{"compound": "reduced-density amorphous InGaZnO4 (ρ = 4.75 g cm⁻³)", "system": "In atom (neighbours O at 2.10, 2.12, 2.13, 2.16 and 2.18 Å; nearest metal In at 2.91 Å; 6.88 Å from the defect) at interstitial H (charge 0; as a hydroxyl; nearest metals Ga at 2.4 Å, Zn at 2.6 Å, In at 2.7 Å, Ga at 3.2 Å and Zn at 3.2 Å)", "method": "r2SCAN", "remark": "a learned potential made the glass; it may ionize in a larger cell", "s contribution to the local spin moment in the PAW sphere [electrons]": 0.003, "spin-up minus spin-down p occupancy of the atom's PAW sphere [electrons]": 0.001, "atomic d spin population ρ_d within the PAW radius [electrons]": 0.000}
{"compound": "non-crystalline SiO2 with 2.1 O–Si(CH3)3 and 2.1 OH per nm²", "system": "recoil ejection of Si(OH)2 from the surface, Si(OH)2 launched as a whole along the outward normal, its Si having 2 bonds to surface O and lying 4.83 Å below the outermost atom, 1.45 nm² surface cell, T = 0 K", "method": "r2SCAN", "remark": "not checked against measurements; a learned potential made the glass", "ΔE for removal of neutral Si(OH)2 to infinity (all atoms frozen) [eV]": 10.87}
{"compound": "hydroxylated hexagonal La2O3(0001), with 10.0 OH per nm²", "system": "reaction OH* + H2S → SH* + H2O (surface group's replacement), 1.20 nm² cell", "method": "RPBE//r2SCAN+rVV10", "remark": "not checked against measurements; no saddle was found; the barrier from the intact adsorbed state is unknown; the product isn't quite the equation's", "ΔE‡_overall, largest rise from any state to a subsequent one, desorption step included [eV]": 0.02}
{"compound": "sapphire (Al2O3)", "system": "C-F pair (CO–FO), lowest-energy configuration for each charge state", "method": "HSE06", "remark": "the spin is unsure; the supercell may bias an open shell's anisotropy; not checked against measurements", "lowest diagonal component of the elastic dipole tensor in its principal axes, for charge state +1 and a Fermi level at the valence band edge (positive if it swells the crystal) [eV]": 4.8, "intermediate principal double-force moment of the defect (elastic dipole, positive = expansive), charge +1, Fermi level at the top of the valence band [eV]": 6.7, "largest eigenvalue of the defect force-dipole tensor at charge +1, with the Fermi level at the valence band edge (positive when the defect expands the lattice) [eV]": 21.5}
{"compound": "cubic Si", "space_group": "Fd-3m", "system": "Ru on Si's site at the 90° Shockley partial, Burgers vector 1/6⟨112⟩, line along ⟨110⟩, glide plane (111), core structure: glide set, with the double-period reconstruction, one defect per 15.4 Å of line", "method": "r2SCAN", "d_NN(Ru), bulk, q = 0 [Å]": 2.31, "Löwdin charge of Ru in the bulk, charge state 0 [e]": 0.07, "relaxation volume Ω_rel in the bulk for charge state 0 [Å3]": -2.9}
{"compound": "a-Ga2O3", "system": "O atom (bonded to 3 Ga; 2.30 Å from the defect) at interstitial H (charge -1; as H on metal; nearest metals Ga at 1.6 Å, Ga at 2.0 Å, Ga at 2.7 Å, Ga at 2.9 Å and Ga at 2.9 Å)", "method": "HSE06 on r2SCAN geometries", "remark": "such values missed their lab check; a learned potential made the glass; usually not the lowest form at this charge", "¹⁷O quadrupole coupling constant (C_Q) [MHz]": 5.80}
{"compound": "amorphous In-Ga-O with In:Ga = 1:2", "system": "O atom (neighbours Ga at 1.86 Å (which has 4 O), Ga at 1.86 Å (4 O), In at 2.19 Å (5 O); 3.72 Å from the defect) at an O vacancy (charge 0; the missing O was bonded to 1 In and 2 Ga; nearest metals Ga at 1.6 Å, In at 1.7 Å, Ga at 1.9 Å, Ga at 3.0 Å and Ga at 3.4 Å), broadening = 1 eV, energy calibrated to expt. ZnO peak", "method": "r2SCAN with half a core hole", "remark": "such values missed their lab check; a learned potential made the glass", "location of the 5th of 5 maxima in the O K-edge absorption cross-section [eV]": 545.7}
{"compound": "ZrC", "space_group": "Fm-3m", "system": "O trapped at a vacancy of Zr, O next to 5 Zr, host C displaced off the lattice sites, including the vacancy's formation, O taken from H2O with release of H2, removed Zr referred to the pure element", "method": "r2SCAN", "remark": "not checked against measurements", "dissolution energy neglecting zero-point vibrations [eV]": 4.80, "heat of solution with zero-point correction [eV]": 4.56}
{"compound": "amorphous Ga-Zn oxide (Ga:Zn = 1:1)", "system": "Zn atom (bonded to 4 O; 3.78 Å from the defect) at an O vacancy holding one H (charge +1; as H on metal; the missing O was bonded to 2 Ga and 1 Zn; nearest metals Ga at 1.8 Å, Zn at 2.0 Å, Ga at 3.1 Å, Ga at 3.5 Å and Zn at 3.6 Å)", "method": "LAK on r2SCAN geometries", "remark": "such values missed their lab check; a learned potential made the glass", "nuclear quadrupole coupling constant C_Q of ⁶⁷Zn [MHz]": 17.8}
{"compound": "rhombohedral Bi2Te3", "space_group": "R-3m", "system": "interstitial Ta, with the pure elements as reservoirs", "method": "rev-vdW-DF2 with HSE06 band edges", "remark": "a lower state may be missing; not checked against measurements", "formation energy with the Fermi level at midgap [eV]": 1.76, "preferred defect charge q with the electron chemical potential at mid-gap [e]": 3}
{"compound": "monoclinic ZrO2", "space_group": "P21/c", "system": "C on O's site next to F on O's site, charge 0, spin 1/2, on the O site with 4 Zr at a mean 2.21 Å and the O site with 3 Zr at a mean 2.09 Å, about C1 symmetry, nucleus: Zr with 5 O at 2.09 to 2.17 Å, 1 F at 2.22 Å and 1 C at 2.24 Å, 2.24 Å from the atom with the most spin", "method": "HSE06", "remark": "this charge is never the stable one", "f-electron spin density integrated over the atomic PAW sphere [electrons]": 0.001}
{"compound": "a single W adatom on Ru(0001) with Ge in a quarter of its top layer", "method": "PBEsol", "remark": "not checked against measurements; the added element's arrangement is assumed", "minimum activation energy for surface diffusion by hopping [eV]": 0.808, "surface exchange barrier [eV]": 1.092}
{"compound": "Ge(110) covered with hydrogen except at the reacting site", "system": "band of the Ge-H stretch of GeH bonded to three Ge (2 modes per cell) beside the reacting site before the step Si2H6(g) → Si2H5* + H* (at two bonded surface atoms (bare Ge and bare Ge)), cell area 1.4 nm²", "method": "r2SCAN+rVV10", "remark": "not checked against measurements", "I_IR per cell (E ⊥ surface) [km/mol]": 36}
{"compound": "ZrO2 + 12.5 at.% Ga (cation basis), orthorhombic Pbca, antipolar, with 3.12% of O sites empty to balance the dopant charge", "system": "on a (111) polar-phase template at +2% epitaxial strain, in its own energetically favored orientation, one Zr28Ga4O62 quasirandom configuration", "method": "r2SCAN", "remark": "not checked against measurements; the polar phase is strongly distorted", "energy relative to the polar orthorhombic Pca2_1 film [meV per formula unit]": 55.8}
{"compound": "a shorted capacitor of tetragonal (P4mm) BaTiO3 (001) on SrO-ended SrRuO3(001) and under TiN(001)", "system": "17 cation planes thick, ending in TiO2, cubic perovskite SrRuO3 and rock-salt TiN strained to fit the film, abrupt single-domain model, polarized away from the top interface, reached by spontaneous reversal from the opposite polarity", "method": "RPBE on r2SCAN+rVV10 geometries", "remark": "not checked against measurements; the top electrode is strained by up to 6.1%; sensitive to spin; carriers spilled into the film in r2SCAN+rVV10, so barriers and fields reflect a pinned band edge, not the interface", "E_⊥ in the film (normal to the film plane, negative if opposing P) [MV/cm]": 0.1}
{"compound": "cubic AlMo3", "space_group": "Pm-3n", "system": "vanadium at the Mo position", "method": "r2SCAN", "remark": "not checked against measurements", "solution energy of V relative to bulk V and bulk Mo [eV]": -0.18}
{"compound": "reaction of adsorbed SiH4 with adsorbed I to give adsorbed SiH3 and HI on the Si-terminated hexagonal MoSi2(10-11) surface", "method": "optB88-vdW//rev-vdW-DF2", "remark": "not checked against measurements; the surface itself rearranges", "reaction energy at infinite separation of the adsorbed species [eV]": 0.80}
{"compound": "bare β-Si3N4(0001)", "system": "surface Si atom (bonded to 3 N, and to O of the adsorbate; 0.3 Å below the adsorbate-free surface's top heavy atom) beside reacted HCOOH (split into OH (on Si) and CHO (on N and Si)), coverage 0.67 per nm²", "method": "r2SCAN+rVV10", "remark": "the surface is metastable, as it has a lower form; other products may be lower", "d_min(Si–N) [Å]": 1.62, "length of the longest silicon–nitrogen bond [Å]": 1.79, "d(Si–O_ads) [Å]": 1.73}
{"compound": "m-HfO2", "system": "S-Cu pair (S_{O}–Cu_{i}), charge +2, spin 1/2, on the O site with 3 Hf at a mean 2.08 Å, about C1 symmetry, nucleus: S with 1 Cu at 2.25 Å and 3 Hf at 2.40 to 2.49 Å, part of the defect, 2.25 Å from the atom with the most spin", "method": "r2SCAN on HSE06 geometries", "e²Qq/h of ³³S [MHz]": -18.1, "∫(ρ↑ − ρ↓) dV over the atom's Voronoi cell [electrons]": 0.156}
{"compound": "W_Hf near the a-HfO2/a-SiO2 interface", "system": "a-HfO2 side, 0.3 Å from interface 2, site with 7 O nearest neighbors", "method": "HSE06", "remark": "one site in one model; shallow levels aren't counted; includes a wider rearrangement of the stack", "stable charge state at the a-HfO2 VBM [e]": 2, "most stable charge state when E_F lies at the CBM of a-HfO2 [e]": -4}
{"compound": "a shorted capacitor of polar (Pca21) Hf0.5Zr0.5O2 (001) between Ta-ended TaN(111) electrodes", "system": "8 cation planes thick, ordered alloy, rock-salt TaN strained to fit the film, abrupt single-domain model, polarization counted from cubic fluorite, with 1 O removed for each outermost cation at its top interface, polarized away from the top interface, at the interface that the polarization points toward", "method": "r2SCAN+rVV10", "remark": "not checked against measurements", "area-normalised count of contacts from film hafnium to electrode tantalum [per nm²]": 15.1, "shortest Hf(film)–Ta(electrode) distance [Å]": 2.93, "mean contact distance d(Hf_film–Ta_electrode) [Å]": 3.37}
{"compound": "the aqueous oxidation of the Si-H bond of Si(CH3)3-H (a cluster model of hydrogen-rich SiC or SiCO) by peracetic acid", "system": "3 further explicit waters, etchant at 1 mol/L, one-step oxidation", "method": "ωB97M-V/SMD//B3LYP-D4", "remark": "this method missed its lab check; B3LYP-D4 and ωB97M-V disagree, so the saddle may be misplaced; probably too high, as this functional overestimates saddles with a long O-O bond", "free energy of activation ΔG_act (25 °C, max. rise from reactants or any prior minimum) [kJ/mol]": 128.0, "decadic logarithm of the Eyring–Polanyi rate per bond in s⁻¹ at 25 °C with etchant at 1 mol dm⁻³": -9.6, "common logarithm of the per-bond second-order rate constant k_2 in L mol⁻¹ s⁻¹ (Eyring theory, 25 °C, infinite dilution)": -9.6}
{"compound": "V at the Cu(111)‖3C-SiC(111) coincidence interface, SiC being Si-terminated", "system": "interfacial solute density of one atom per 0.72 nm², 13:9 surface cells in coincidence at 13.9°, SiC side strained by -1.4% and -1.4%", "method": "RPBE", "remark": "the same calculation in r2SCAN missed its lab check; an idealized interface, with no sites tried inside the SiC; the conductor would break within itself first; includes a transfer of charge that parted faces wouldn't have", "free-surface minus interface segregation energy per solute atom (Rice-Wang, negative = embrittling), with the solute on the SiC fracture surface [eV]": 0.15}
{"compound": "hexagonal AlN", "space_group": "P6_3mc", "system": "Cr on Al's site at the threading screw (c-type) dislocation, Burgers vector b = [0001], ξ ∥ [0001], most stable core structure found, defect spacing of 10.0 Å along the dislocation line", "method": "r2SCAN", "remark": "this method missed its lab check in Si", "E_b to the dislocation (E_b > 0 attractive), E_F at midgap, q_core = -1, q_bulk = 0 [eV]": 2.18, "binding energy to the dislocation in charge state +1 (positive = attractive) [eV]": 1.44, "binding energy to the dislocation in charge state 0 (positive = attractive) [eV]": 2.04, "binding energy to the dislocation in charge state -1 (positive = attractive) [eV]": 3.00, "binding energy to the dislocation in charge state -2 (positive = attractive) [eV]": 4.28}